First-principles data

r²SCAN + spin-orbit coupling gives BaOs2P2 in I4/mmm (r2SCAN structure) a ρλ along the a axis at constant λ of 17.7 ×10⁻¹⁶ Ω m², a resistivity–mean free path product for transport along c, constant-λ approximation of 56.8 ×10⁻¹⁶ Ω m² and a ratio λ/⟨σ⟩ of mean free path to direction-averaged conductivity (constant λ) of 22.9 ×10⁻¹⁶ Ω m².
r²SCAN with semicore states predicts that a Zn atom (bonded to 4 O at 1.92 to 2.01 Å) in amorphous indium gallium zinc oxide with an atomic ratio of In:Ga:Zn = 4:1:1 (quenched sample no. 1, free of defects) (remark: such values missed their lab check; a learned potential made the glass; the sign means little, as η is near 1) has a ⁶⁷Zn quadrupole coupling constant (C_Q) of -15.7 MHz.
rev-vdW-DF2 gives the loss of one H atom from adsorbed CH₃C(CH₂)N to the Mo(110) surface, leaving CH₃C(CH)N* and H* (remark: not checked against measurements) a Δ_rE for separately adsorbed species of -0.41 eV.
ωB97X-D3(BJ) predicts that the gas-phase ligand exchange Cu(Me-amd) + AlH3 → CuH + AlH2(Me-amd) (Me-amd: N,N'-dimethylacetamidinate) has a length of the new copper–hydrogen bond in the first reaction product of 1.49 Å, a first-product Mayer bond order for the newly created Cu–H bond of 1.02, a Hirshfeld partial charge on the Cu atom of the first product of 0.20 e, a length of the newly formed Al–N bond in the second product of 1.93 Å, a Mayer bond order of the new Al-N bond in the second product of 1.31 and an Al Hirshfeld charge (product 2) of 0.39 e.
PBEsol + spin-orbit coupling + Landauer transport predicts that the fcc Ir(111) / L12 Al3Sc(111) junction (bottom-up sequence, lattice matching 13:3 (surface cells), largest strain 1.1%, in-plane rotation of close-packed rows 16° per successive crystal) (remark: the same calculation in r2SCAN missed its lab check on sharp joins of pure metals; an idealized interface) has a specific resistance of 1.51 fΩ m², a mean electron reflection probability for incidence from the lower Ir of 79.2 %, a mean interface reflection probability for electrons from the upper Al₃Sc of 32.4 % and an areal Landauer conductance of 0.3692 ×10¹⁵ S/m².
HISS + transition-state theory with a kT/h prefactor gives near-interfacial V_O in an amorphous Al₂O₃/InGa₃Zn₂O₈ bilayer, both layers amorphous (0.3 Å into the amorphous InGa3Zn2O8 from interface 1, total charge +1, reaction: H in the O vacancy → the vacancy + H on a nearby anion) (remark: one path at one site in one model; not checked against measurements) a log₁₀ of the forward reaction rate (s⁻¹) including zero-point energy at 125 °C of -11.2, a log₁₀ of the forward reaction rate (s⁻¹) including zero-point energy at 400 °C of -1.1, a decadic logarithm of the ZPVE-corrected rate constant of the reverse reaction in s⁻¹ at 125 °C of -11.4 and a decadic logarithm of the ZPVE-corrected rate constant of the reverse reaction in s⁻¹ at 400 °C of -1.2.
r²SCAN+rVV10//rev-vdW-DF2 predicts that CCC on Al/Sc-terminated Al₃Sc(111) (remark: the same calculation in rev-vdW-DF2 missed its lab check) has a formation energy w.r.t. CH₄(g) + H₂(g) of 5.58 eV.
RPBE//PBE0-D3(BJ) gives the gas-phase reaction Si(CH3)3(N(C(CH3)(NCH3))(CH3)) → CH3NC(CH3)NCH2 + SiH(CH3)3 (remark: not checked against measurements) a Δ_rH(298 K) of 113.2 kJ mol⁻¹.
r²SCAN+rVV10 gives the reaction Ru(tmm)(CO)3 → RuC7H6O3* (in which the surface's Si-N bond parts; Ru(tmm)(CO)3 = tricarbonyl(trimethylenemethane)ruthenium) on amorphous Si₃N₄ with 4.3 × 10¹⁴ F/cm² and 4.3 × 10¹⁴ NH/cm² (surface cell area 1.16 nm²) (remark: one patch of a glass that a learned potential made; the slab has a lower form) a Bader charge on the reacting Si atom in the transition state of 3.18 e, a Bader charge on the reacting N atom in the transition state of -1.70 e, a Bader charge on the reacting C atom in the transition state of 0.92 e and a Bader charge on the reacting O atom in the transition state of -1.31 e.
rev-vdW-DF2 predicts that MoO₂Cl₂ on clean Co(0001) (coverage 1.19 per nm², reacted: split into MoO2Cl (on Co) and Cl (on Co), 1 Mo-Cl bond opened) (remark: the same calculation in r2SCAN+rVV10 missed its lab check; other products may be lower) has a ΔE_ads, reactive, from the gas phase (exothermic < 0) of -2.62 eV.
r²SCAN-D4/SMD//B3LYP-D4 with no outer waters gives the aqueous half-reaction [VO2Cl(H2O)3] + H⁺ + e⁻ ⇌ [VOCl(OH)(H2O)2] + H2O (remark: the same calculation in ωB97M-V/SMD missed its lab check; the method's mean absolute error on like measurements is 0.26 V) an E°_red (vs. SHE) of 0.50 V.
r²SCAN gives a Zn atom (bonded to 4 O; 2.48 Å from the defect) at an O vacancy (charge +2; the missing O was bonded to 1 Ga and 2 Zn; nearest metals Zn at 1.9 Å, Ga at 2.4 Å, Zn at 2.5 Å, Ga at 2.8 Å and Zn at 3.6 Å) in amorphous indium gallium zinc oxide with an atomic ratio of In:Ga:Zn = 1:3:6 (remark: such values missed their lab check; a learned potential made the glass) a ⁶⁷Zn quadrupole coupling constant (C_Q) of -40.9 MHz and a quadrupole asymmetry parameter η of 0.37.
ωB97M-V/SMD//B3LYP-D4 predicts that the aqueous cleavage of the Ga-N bond of [Ga(OH)3-NH2]⁻ (a cluster model of GaN in an alkali) by F⁻ (explicit solvation by 3 further H2O, 1 mol dm⁻³ etchant, mechanism in which the metal first coordinates the new ligand) (remark: this method missed its lab check; continuum solvation is poor at so high a charge; includes the metal's uptake of water; the metal may hold too few waters) has a ΔG of the reactant complex vs. separated reactants (25 °C) of 8.6 kJ mol⁻¹, a ΔG of TS1 for Ga-F bond formation at 25 °C with respect to the separate reactants of 47.5 kJ mol⁻¹, a ΔG(separated reactants → intermediate) at 25 °C, with the bond still intact and a new ligand other than water on the metal of 27.8 kJ mol⁻¹, a free energy of the second transition state (Ga–N bond breaking) relative to the isolated reactants at 25 °C of 36.0 kJ mol⁻¹ and a Gibbs energy ΔG of the post-reactive complex relative to the reactants at infinite separation (25 °C) of 12.7 kJ mol⁻¹.
r²SCAN gives wurtzite GaN with Zn on 4.17% of the cation sites and Ta on 2.08% of the cation sites (stress-free, one quasi-random Ga45Zn2TaN48 cell) (remark: the same calculation in r2SCAN+rVV10 missed its lab check) an optical dielectric constant normal to the c-axis of 5.49 and an ε_∞ parallel to c of 5.68.
rev-vdW-DF2 gives the reaction SiClI* → SiCl* + I* on Si-terminated hexagonal MoSi2(10-11) (remark: not checked against measurements; the surface itself rearranges) a Δ_rE for separately adsorbed species of -0.56 eV.
ωB97M-V//ωB97X-D3(BJ) gives the gas-phase protolysis Pt(CH3)3Cp + HCOOH → Pt(HCOO)(CH3)2Cp + CH4 an Eckart transmission coefficient for the highest-energy transition state at 100 °C of 4.3, an Eckart transmission coefficient for the highest-energy transition state at 200 °C of 2.2, an Eckart transmission coefficient for the highest-energy transition state at 300 °C of 1.7 and an Eckart transmission coefficient for the highest-energy transition state at 400 °C of 1.5.
r²SCAN+rVV10 with PBEsol's Born charges and ε∞ predicts that rutile TiO2 with 4 Zr for Ti in 8 formula units (one quasi-random cell, stress-free, space group Cm, the ideal rutile cell's axes a ≤ b, single domain at 0 K and fixed strain) (remark: this method missed its lab check; the cell is polar, so this may be a frozen ferroelectric's response; its symmetry isn't settled; undoped rutile TiO2 comes out much too soft) has a lower bound on the mean static permittivity of 360, a lower bound on the static permittivity along a of 480, a lower bound on the static permittivity along b of 480 and a c-axis static dielectric constant of 133.
binary-encounter-Bethe (BEB) theory on Hartree-Fock orbitals with an ωB97M-V threshold gives gaseous IrO2I2 (name: diiododioxoiridium) (remark: not checked against measurements; its ionization threshold is unsure; Hartree-Fock's electronic state may differ from DFT's) a k_iz (Maxwellian, T_e = 2 eV) of 5.4e-16 m³/s, a k_iz (Maxwellian, T_e = 3 eV) of 4.2e-15 m³/s, a k_iz (Maxwellian, T_e = 5 eV) of 2.5e-14 m³/s and a k_iz (Maxwellian, T_e = 10 eV) of 1.2e-13 m³/s.
HISS gives interstitial O in amorphous InGaZnO4 (cooled at 3 K/ps) (at a site where it rests at charge 0 as a peroxide ion, with O bonded to Ga at 1.93 Å, Ga at 1.94 Å, and O bonded to In at 2.25 Å, Zn at 2.38 Å) (remark: a learned potential made the glass; not checked against measurements, and a related check on crystals missed; one site in one model) a charge-state transition level (0/2-) under the CBM of 1.25 eV and a charge-state transition level (0/2-) referenced to the VBM of 2.25 eV.
LAK on r²SCAN geometries predicts that a Ga atom (bonded to 5 O; to 4 O without the defect; 3.66 Å from the defect) at interstitial H (charge -1; as H on metal; nearest metals Ga at 1.6 Å, Zn at 1.7 Å, Ga at 2.5 Å, Ga at 3.0 Å and In at 3.0 Å) in amorphous indium gallium zinc oxide with an atomic ratio of In:Ga:Zn = 2:3:1 (remark: such values missed their lab check; a learned potential made the glass; usually not the lowest form at this charge; includes a lasting rearrangement of the glass) has a ⁷¹Ga quadrupole coupling constant (C_Q) of 27.3 MHz.
LC-ωPBE-D3(BJ)/SMD//B3LYP-D4 with no outer waters and a literature proton hydration energy predicts that the aqueous equilibrium [Sb(OH)3] + NO3⁻ + H2O + H⁺ ⇌ [Sb(NO3)(OH)2(H2O)2] (ligand, in any protonation state: nitrate) (remark: not checked against measurements, and ωB97M-V/SMD's mean absolute error on binding constants is 8.1 log units) has a log10 equilibrium constant (25 °C) of -5.6.
PBEsol gives TiO₂ (anatase) ((112) thin film, 0% in-plane biaxial strain, I41/amd, ideal anatase setting with a ≤ b, single domain, clamped cell, 0 K) (remark: the same calculation in r2SCAN+rVV10 missed its lab check) a directionally averaged static relative permittivity ε_r of 52.0, a static k value in the film thickness direction of 55.0, an ε_s along a of 63.2, a static dielectric tensor component ε_bb of 63.2 and a c-axis static dielectric constant of 29.6.
r²SCAN+rVV10 gives an N atom (in C9H24HfN3O3; bonded to 2 C and Hf) of the adsorbed product of the step O-Hf(NEtMe)3* + O3 → O-Hf(NEtMe)2(NMeCHMe-OOOH)* (earlier: Hf(NEtMe)4 binds at O-H and loses NEtMe as HNEtMe) on hydroxylated monoclinic HfO2(-111), with 2.3 terminal OH and 2.3 bridging OH per nm² (coverage 0.76 per nm²) (remark: the product may have lower forms) a shortest N-C bond distance of 1.45 Å, a longest N–C bond of 1.46 Å, an internuclear distance of the nitrogen-hafnium bond of 2.07 Å and a vertical offset Δz from the highest non-H atom of the pre-adsorption surface of 2.8 Å.
ωB97M-V//ωB97X-D3(BJ) predicts that gaseous Sb(NH2)3 (name: triamidoantimony) (remark: not checked against measurements) has an ionisation energy (vertical) of 8.76 eV and an adiabatic IP of 8.18 eV.
DLPNO-CCSD(T)/CBS//B3LYP-D4 plus ωB97M-V/SMD solvation gives the aqueous reaction H2O2 + SiH2(SiH3)2 → SiH2(OOH)(SiH3) + SiH4 (undissociated molecules at 1 mol/L in pure water, no explicit solvent) (remark: checked against only a few measurements) a G(products) − G(reactants) at 25 °C of -51.7 kJ mol⁻¹.
optB88-vdW//r²SCAN+rVV10 gives the reaction Ru(cymene)(chd) → Ru(cymene)* + chd (Ru(cymene)(chd) = (1,3-cyclohexadiene)(p-cymene)ruthenium) on SiOCH model surface of methylated a-SiO₂ (2.8 Si-CH₃/nm², 1.4 OH/nm²) (surface cell area 1.45 nm²) (remark: r2SCAN+rVV10 missed its lab check on barriers; a higher saddle may lie on the way; a lower path may exist; one patch of a glass that a learned potential made; the slab may have a lower form) an activation barrier from the adsorbed state of 3.45 eV and a TS energy relative to separated reactants of 2.22 eV.
RPBE gives a single Ir self-adatom on Ir(111) under 3% biaxial tension (remark: not checked against measurements) a lowest hopping diffusion barrier of 0.685 eV.
PBEsol on r²SCAN geometries predicts that rhodium on a rhenium site at an I2-type (0001) stacking fault in hexagonal rhenium in P6₃/mmc (remark: not checked against measurements) has a segregation energy at the site closest to the fault plane (negative = bound) of 0.207 eV and a ΔE_seg (most favorable site near the fault, negative = segregation favored) of -0.008 eV.
ωB97M-V/SMD//B3LYP-D4 predicts that the third intermediate in the aqueous cleavage of the Ge-O bond of GeF3-OGe(OH)3 (a cluster model of GeO2) by HF with H3O⁺ (3 further explicit waters, etchant at 1 mol/L, its parts already together, associative path; at this point: adduct) has a WBI of the Ge–O bond to the leaving group of 0.41, a partial charge on the central Ge from IAO population analysis of 1.88 e and a leaving O atom charge (IAO) of -0.77 e.
r²SCAN+rVV10 gives polar o-Hf₀.₅Zr₀.₅O₂ co-doped with cation-site Al (3.12%) and anion-site F (1.56%) (zero external stress, random alloy modelled by one Zr₁₆Hf₁₅AlO₆₃F SQS) an average Born effective charge of Al of 3.41 e, an average Born effective charge of Hf of 5.23 e, an average Born effective charge of Zr of 5.30 e, an average Born effective charge of O of -2.62 e and an average Born effective charge of F of -1.48 e.
r²SCAN+rVV10//rev-vdW-DF2 predicts that the reaction H2* + F* → HF* + H* on Si-terminated C54-TiSi2(111) (remark: the same calculation in rev-vdW-DF2 missed its lab check; DFT didn't follow the whole path) has an E_act vs. separately adsorbed reactants of 1.16 eV.
r²SCAN+rVV10 gives polar orthorhombic (Pca21) Hf0.5Zr0.5O2 with Te on 6.25% of the cation sites (stress-free, one quasi-random Hf15Zr15Te2O64 cell) an average clamped static dielectric constant of 23.9, a static relative permittivity ε_r along the long axis a at constant strain of 22.0, an ε_22^S (static) of 25.8 and a static dielectric constant along the polar c axis at fixed strain of 24.0.